Calculated properties

crystal, space group, case, theory, remark, result
Ta4Co4Si7, I4/mmm, -, DFT (r2SCAN), -, magnetic moment per atom 0.00 μ_B/atom
KHg(CN)2Cl·H2O, Pnma, -, r2SCAN+rVV10, -, Cl-projected mean phonon frequency 122 cm⁻¹
AgBS2, R3c, negative charge carriers (e⁻), HSE06 + SOC, -, "Seebeck coefficient (1e+18 cm⁻³ doping, 300 K) -665 μV K⁻¹; Seebeck coefficient (1e+19 cm⁻³ doping, 300 K) -467 μV K⁻¹; Seebeck coefficient (1e+20 cm⁻³ doping, 300 K) -272 μV K⁻¹; Seebeck coefficient (1e+21 cm⁻³ doping, 300 K) -100 μV K⁻¹"
Sn2S3, P2_1/m, -, HSE06 + SOC, -, intrinsic conductivity per unit relaxation time (σ/τ) at T = 600 K 0.00072 ×10¹⁸ per Ω m s; intrinsic conductivity per unit relaxation time (σ/τ) at T = 900 K 0.030 ×10¹⁸ per Ω m s
LiNdGe, P-62m, -, r2SCAN + SOC, "The undoped crystal's own electrons and holes change the coefficient by 10 μV/K or more up to 10²⁰ per cm³ at 300 K, up to 10²⁰ at 600 K and up to 10²¹ at 900 K, and the second set's often at heavier doping and lower temperature too. Those values, of which some even have their sign reversed, hang on the overlap, and on giving electrons and holes the same relaxation time. r2SCAN can close a real gap. In the DFT code and without spin-orbit coupling, HSE06 gives these bands no gap", 300 K intrinsic carrier concentration 1.2e+19 per cm³; 600 K intrinsic carrier concentration 4.4e+19 per cm³; 900 K intrinsic carrier concentration 1e+20 per cm³
Al2Si4O10(O2), P-1, -, r2SCAN+rVV10, -, shortest O–O bond length 1.57 Å; dNN(Si–O) 1.61 Å; dNN(Al–O) 1.84 Å
CsFe(SO4)2, P-3, -, r2SCAN+U, -, formation enthalpy -1.80 eV per atom
Ag2FeF5, Immm, -, r2SCAN+U, -, cell volume per atom 13.8 Å³/atom
cubic perovskite CsYbF3, -, negative charge carriers (e⁻), r2SCAN + SOC, "The undoped crystal's own electrons and holes change the coefficient by 10 μV/K or more up to 10²⁰ per cm³ at 300 K, up to 10²⁰ at 600 K and up to 10²¹ at 900 K, and the second set's often at heavier doping and lower temperature too. Those values hang on the gap, and on giving electrons and holes the same relaxation time. r2SCAN can close a real gap. HSE06 gives these bands a gap of 1.18 eV", peak thermoelectric power factor per relaxation time at 300 K 5.4 ×10¹⁰ W/(m K² s); peak thermoelectric power factor per relaxation time at 600 K 5.6 ×10¹⁰ W/(m K² s); peak thermoelectric power factor per relaxation time at 900 K 9.4 ×10¹⁰ W/(m K² s)
fergusonite TmNbO4, -, holes, hybrid DFT (HSE06), -, "Seebeck coefficient (1e+18 cm⁻³ doping, 900 K) 806 μV K⁻¹; Seebeck coefficient (1e+19 cm⁻³ doping, 900 K) 608 μV K⁻¹; Seebeck coefficient (1e+20 cm⁻³ doping, 900 K) 411 μV K⁻¹; Seebeck coefficient (1e+21 cm⁻³ doping, 900 K) 224 μV K⁻¹"
Cs2NaScP2, Ibam, absolute temperature 600 K, r2SCAN+rVV10, -, κ-weighted median phonon group velocity for transport along the least conductive direction 1.3 km/s; median relaxation time τ of the heat carriers in the most thermally resistive direction 7.2 ps
BaTe2, I4/mcm, -, r2SCAN+rVV10 and r2SCAN, -, averaged LO-phonon energy ELO 15 meV
VMoF6, R-3, -, r2SCAN+U, without LO-TO splitting, maximum zone-center phonon frequency (no LO-TO splitting) 603 cm⁻¹
ZrSnF6, P2/c, holes, r2SCAN + SOC, -, peak thermoelectric power factor per relaxation time at 300 K 7.6 ×10¹⁰ W/(m K² s); peak thermoelectric power factor per relaxation time at 600 K 17 ×10¹⁰ W/(m K² s); peak thermoelectric power factor per relaxation time at 900 K 22 ×10¹⁰ W/(m K² s)
CoMn2Ti2S8, C2/m, absolute temperature 300 K, DFT (r2SCAN), "metallic, and in good metals electrons carry most of the heat; the lattice part leaves out scattering by electrons, so may be too high", phonon thermal conductivity in the a direction inside one 100 nm grain 1.4 W m-1 K-1; κL along b in a single 100 nm grain 3.2 W m-1 K-1; κL along c in a single 100 nm grain 1.7 W m-1 K-1
alpha-BiB3O6, -, negative charge carriers (e⁻), HSE06 + SOC, -, peak thermoelectric power factor per relaxation time at 300 K 4.1 ×10¹⁰ W/(m K² s); peak thermoelectric power factor per relaxation time at 600 K 11 ×10¹⁰ W/(m K² s); peak thermoelectric power factor per relaxation time at 900 K 15 ×10¹⁰ W/(m K² s)
Rb2LiVO4, Cmc2_1, -, DFT (r2SCAN), -, position of the strongest Raman peak 858 cm⁻¹; percent area of the most intense Raman band 30; Raman scattering efficiency S of the strongest mode 75 ×10⁻⁹ per cm per sr; total Raman scattering efficiency 250 ×10⁻⁹ per cm per sr; directionally averaged high-frequency permittivity 2.77
Au2S, Pn-3m, holes, HSE06 + SOC, -, "Seebeck coefficient (1e+18 cm⁻³ doping, 600 K) 529 μV K⁻¹; Seebeck coefficient (1e+19 cm⁻³ doping, 600 K) 335 μV K⁻¹; Seebeck coefficient (1e+20 cm⁻³ doping, 600 K) 169 μV K⁻¹; Seebeck coefficient (1e+21 cm⁻³ doping, 600 K) 86 μV K⁻¹"
antiperovskite Sr3SnO, Pm-3m, -, r2SCAN+rVV10, -, formation enthalpy -1.74 eV per atom
Lu2MoO6, C2/c, holes, r2SCAN + SOC, -, "Seebeck coefficient (1e+18 cm⁻³ doping, 600 K) 701 μV K⁻¹; Seebeck coefficient (1e+19 cm⁻³ doping, 600 K) 502 μV K⁻¹; Seebeck coefficient (1e+20 cm⁻³ doping, 600 K) 303 μV K⁻¹; Seebeck coefficient (1e+21 cm⁻³ doping, 600 K) 101 μV K⁻¹"
layered LiRhO2, -, holes, r2SCAN + SOC, -, peak thermoelectric power factor per relaxation time at 300 K 30 ×10¹⁰ W/(m K² s); peak thermoelectric power factor per relaxation time at 600 K 37 ×10¹⁰ W/(m K² s); peak thermoelectric power factor per relaxation time at 900 K 35 ×10¹⁰ W/(m K² s)
Cs3Mg2Cl7, I4/mmm, -, r2SCAN+rVV10, -, Cs-projected mean phonon frequency 63 cm⁻¹; Mg-projected mean phonon frequency 225 cm⁻¹; Cl-projected mean phonon frequency 149 cm⁻¹
SrS3, P-42_1m, -, DFT (r2SCAN), -, "ωLO,max 471 cm⁻¹"
CuInTeS, I2_12_12_1, negative charge carriers (e⁻), r2SCAN + SOC, "The undoped crystal's own electrons and holes change the coefficient by 10 μV/K or more up to 10¹⁸ per cm³ at 600 K and up to 10¹⁹ at 900 K, and the second set's often at heavier doping and lower temperature too. Those values hang on the gap, and on giving electrons and holes the same relaxation time. r2SCAN usually makes a gap too narrow. HSE06 gives these bands a gap of 0.71 eV", maximum PF/τ at 300 K with a Seebeck coefficient of at least 100 μV/K in magnitude 0.80 ×10¹⁰ W/(m K² s); maximum PF/τ at 600 K with a Seebeck coefficient of at least 100 μV/K in magnitude 2.6 ×10¹⁰ W/(m K² s)